PBE run on NbMoO4 in I-4m2 finished: ΔH_f = -2.1 eV per atom
PBEsol run on tetragonal tungstic oxide in #130 (remark: doubtful: it includes the strain energy of another functional's geometry) finished: ΔH_f = -2.2 eV per atom [experiment: WO3 (P21/c): formation enthalpy -200 kcal/mol]
PBEsol run on indium gallium arsenide (In₆GaAs₇) in #160 finished: ΔH_f = -0.2 eV per atom
PBE run on Cu2InAlO4 in P-3m1 finished: ΔH_f = -1.5 eV per atom
revTPSS run on Co-Pt-Ni compound Co₂PtNi in #47 (remark: doubtful: it includes the strain energy of another functional's geometry) finished: ΔH_f = 0.0 eV per atom
SevenNet-l3i5 (machine-learned potential) run on PdTiGe in P4/nmm finished: ΔH_f = -0.5 eV per atom
MACE-MPA-0 (machine-learned potential) run on CaCr₂PAs in #107 (remark: doubtful: it relaxed to a cell whose proportions differ from the given one's by over 8%) finished: ΔH_f = -0.6 eV per atom
r2SCAN run on Ge₃STe₂ in #139 finished: ΔH_f = 0.0 eV per atom
r2SCAN run on cubic perovskite lanthanum aluminum oxide (remark: doubtful: it includes the strain energy of another functional's geometry) finished: ΔH_f = -3.7 eV per atom [experiment: La2Al2O6 (R-3c): formation enthalpy -3588 kJ/mol, or -3.7185 eV/atom (298 K)]
MACE-MPA-0 (machine-learned potential) run on Ge₂Sb₂SeTe₄ in #8 finished: ΔH_f = -0.1 eV per atom
LDA run on lutetium orthoniobate (LuNbO₄) in #115 finished: ΔH_f = -3.3 eV per atom
PBEsol run on TiMoAl6 in P4/mmm finished: ΔH_f = -0.4 eV per atom
MACE-MPA-0 (machine-learned potential) run on zinc copper rhodium oxide (ZnCuRh₄O₈) in #216 finished: ΔH_f = -0.9 eV per atom
LDA run on Sn₂GeC in #156 finished: ΔH_f = 0.7 eV per atom
MACE-MPA-0 (machine-learned potential) run on Ta-Nb-Co compound TaNbCo₆ in #225 finished: ΔH_f = -0.2 eV per atom
PBEsol run on molybdenum tungsten nitride (Mo₂WN₃) in #187 finished: ΔH_f = -0.5 eV per atom
r2SCAN run on perovskite-type ScRh₃B finished: ΔH_f = -0.8 eV per atom
PBEsol run on tin zirconium tungsten selenide (SnZrWSe₆) in #156 (remark: doubtful: it includes the strain energy of another functional's geometry) finished: ΔH_f = -0.6 eV per atom
PBEsol run on CsPbI₂Br in #47, relaxed from Pmmm finished: ΔH_f = -1.2 eV per atom
LAK run on SiSn in #13 (remark: doubtful: it includes the strain energy of another functional's geometry) finished: ΔH_f = 0.6 eV per atom
SCAN run on rubidium cadmium hafnium selenide (Rb₂CdHfSe₄) in #187 (remark: doubtful: it includes the strain energy of another functional's geometry) finished: ΔH_f = -0.9 eV per atom
PBE run on yttrium aluminum nitride (Y₃Al₅N₈) in #35 (remark: doubtful: it includes the strain energy of another functional's geometry) finished: ΔH_f = -1.1 eV per atom
PBE run on Ba-La-Bi compound Ba₃La₂Bi₃ in #115 finished: ΔH_f = -0.6 eV per atom
LAK run on sodium zinc orthosilicate (Na₂ZnSiO₄) in #20 (remark: doubtful: it includes the strain energy of another functional's geometry) finished: ΔH_f = -2.4 eV per atom
PBE run on calcium vanadium chloride (CaVCl₅) in #15 (remark: doubtful: it includes the strain energy of another functional's geometry) finished: ΔH_f = -1.7 eV per atom
MACE-MPA-0 (machine-learned potential) run on TiNbC2 in P4/mmm finished: ΔH_f = -0.7 eV per atom
PBE run on lanthanum yttrium nitride (LaY₄N₅) in #166 finished: ΔH_f = -1.6 eV per atom
PBE run on BaGeAs₂ in #156 (remark: doubtful: it includes the strain energy of another functional's geometry) finished: ΔH_f = -0.1 eV per atom
LDA run on GeSiO₄ in #216 finished: ΔH_f = -2.3 eV per atom
SevenNet-l3i5 (machine-learned potential) run on Ta3W3C2N in P3 finished: ΔH_f = -0.3 eV per atom
PBEsol run on TiSiGeNbO₈ in #119 finished: ΔH_f = -2.5 eV per atom
PET-OMAD-S+D3(BJ) (machine-learned potential) run on In₄Se₃S in #164, P3̄m1 atomic arrangement with 0% mixed pairs finished: ΔH_f = -0.5 eV per atom